Within DFT (PBEsol), a neutral Cu-on-In antisite defect (Cu(In)) in ScCu2InO4 in P-3m1, #164 (in-plane strain: -1% biaxial, plane: (0001), cell size: 32 atoms, μi = μi(pure element)) is found to have a formation energy of 2.80 eV.
A neutral Cr vacancy (6-fold site) in CuCrOS in Pm (32-atom cell) was studied in DFT (PBEsol) (remark: doubtful: the moment doesn't fit the electron count, so bands are partly filled on this k-mesh), where its total spin moment per cell equals 2.37 Bohr magnetons and its maximum local spin moment equals 2.666 Bohr magnetons.
Mg4SnGeSi2N8 in P1, #1 was studied in DFT (PBEsol), where its electron band mass equals 0.30 m_e.
The (110) surface plane of VNiSi in F-43m, #216 (3.8 Å thick) was studied in AM05, where its magnetization M equals 0.33 Bohr magnetons per atom.